At the r²SCAN level, YSc3Al8 (P3m1, trigonal) shows a wavelength of the dip in R(λ) of 430 nm and a reflectivity at the dip of 54 %.
At the r²SCAN level, LaRh2Sb (Pnma) shows a L* value of 76, a CIE a* of -1, a yellowness (b*) of 4 and a metric chroma C*ab of 4.